Computed values

Formula  Space group  System  Functional  Remark  Result
InGa<sub>3</sub>P<sub>4</sub>  No. 160  -3% (0001) biaxial strain  GFN1-xTB (tight binding)  -  energy relative to the unstrained cell 20.26 meV/atom; mean in-plane stress, positive in tension -4.889 GPa
trigonal GST-147  -  +6.75% shear, axes [11-20] and [0001]  rev-vdW-DF2  -  energy relative to the unstrained cell 13.50 meV/atom; shear stress 1.766 GPa
hexagonal-diamond Ge  P63/mmc  +3.6% biaxial strain in the (0001) plane, other dimensions held  LAK  -  energy relative to the unstrained cell 29.95 meV/atom; mean in-plane stress, positive in tension 5.003 GPa
Cu<sub>4</sub>In<sub>3</sub>Sn  No. 25  +2.4% strain applied along the [001] axis  r²SCAN  doubtful  energy relative to the unstrained cell 3.241 meV/atom